First-principles data

compound & space group & case & functional & surface energy per unit area [J/m^2] \\
\hline
Au$_{2}$Se$_{3}$Sn & No. 9 & (010) slab & r2SCAN+rVV10 & 0.47 \\
LaO$_{4}$V & No. 88 & (001) slab & r2SCAN meta-GGA & 0.73 \\
Mo2MnB2 & P4/mbm & (211) surface & r2SCAN meta-GGA & 3.14 \\
Zr2Ni3Si & P63/mmc & (10-11) surface, no spin & r2SCAN meta-GGA & 2.16 \\
B19 MoRh & - & (001) slab & r2SCAN meta-GGA & 2.33 \\
In2Te5 & C2/m & (20-1) surface & r2SCAN+rVV10 & 0.16 \\
LaOsGe3 & I4mm & (213) surface & DFT (PBEsol) & 1.40 \\
Ni$_{4}$Pt$_{5}$ & No. 12 & (310) slab & r2SCAN+rVV10 & 2.10 \\
NdNiGe2(131) & Cmcm & no spin & r2SCAN meta-GGA & 1.14 \\
Ni2TiO4 & Fd-3m & (210) surface & r2SCAN+U & 1.73 \\
AsBePSi & No. 24 & (102) slab & r2SCAN+rVV10 & 1.28 \\
BaF$_{10}$Te$_{2}$ & No. 15 & (100) slab & r2SCAN+rVV10 & 0.23 \\
TiSnO4 & Cmmm & (100) surface & r2SCAN+U & 1.33 \\
NZn$_{3}$Zr$_{3}$ & No. 227 & (110) slab & DFT (PBEsol) & 2.01 \\
AuErMg & No. 189 & (11$\bar{2}$0) slab & r2SCAN meta-GGA & 1.13 \\
N$_{5}$ScZr$_{4}$ & No. 71 & (103) slab & r2SCAN meta-GGA & 1.97 \\
GaPdZr$_{4}$ & No. 97 & (321) slab & r2SCAN meta-GGA & 1.83 \\
FeNiCuGe2 & P3m1 & (11-20) surface & r2SCAN meta-GGA & 1.31 \\
Ga$_{3}$Hf$_{10}$Sb$_{3}$ & No. 189 & (10$\bar{1}$0) slab & r2SCAN meta-GGA & 1.64 \\
Ba$_{3}$MoN$_{3}$ & No. 148 & (0001) slab & r2SCAN meta-GGA & 0.51 \\
Ba$_{2}$Pd$_{17}$ & No. 166 & (01$\bar{1}$2) slab & r2SCAN meta-GGA & 1.37 \\
MgNi$_{2}$P & No. 62 & (301) slab, no spin & r2SCAN meta-GGA & 1.45 \\
Ba$_{4}$Nb$_{4}$O$_{11}$ & No. 123 & (112) slab & r2SCAN meta-GGA & 1.36 \\
InLi$_{2}$Pt & No. 216 & (111) slab & r2SCAN meta-GGA & 0.80 \\
HgMg$_{2}$S$_{4}$Zn & No. 121 & (103) slab & r2SCAN+rVV10 & 0.80 \\
AsBBaF$_{10}$ & No. 62 & (101) slab & r2SCAN meta-GGA & 0.28 \\
Ca$_{3}$O$_{7}$Sn$_{2}$ & No. 36 & (110) slab & r2SCAN meta-GGA & 1.27 \\
Al$_{3}$Dy$_{2}$Fe$_{14}$ & No. 166 & (01$\bar{1}$2) slab & r2SCAN meta-GGA & 1.88 \\
HgPd & No. 198 & (110) slab & r2SCAN meta-GGA & 0.92 \\
C$_{2}$GaNb$_{4}$ & No. 63 & (131) slab & r2SCAN meta-GGA & 2.40 \\
stannite CdCu$_{2}$Se$_{4}$Sn & No. 121 & (001) slab & r2SCAN meta-GGA & 0.27 \\
Co$_{3}$Ga & No. 194 & (0001) slab & r2SCAN meta-GGA & 1.52 \\